| formula | system | theory | remark | bond length C-H [Å] | bond length C-C [Å] | height above the adsorbate-free surface's top heavy atom [Å] |
|---|---|---|---|---|---|---|
| CH₃-functionalized a-SiO₂ with 4.1 Si-CH₃ sites per nm² | C atom (in C5H8O2; bonded to 3 H and C; one of 2 alike) of reacted acetylacetone (enol) (turned into C6H11O2 (with CH3 from the slab, on Si)), adsorbed at an areal density of 0.69/nm² | r²SCAN+rVV10 | one small patch, and a learned potential made the glass; other products may be lower | 1.09 | 1.50 | 3.4 |